Computed values

Na2AcCmPo4 [R-3m, rhombohedral] by DFT-r2SCAN → volume 37 Å3/atom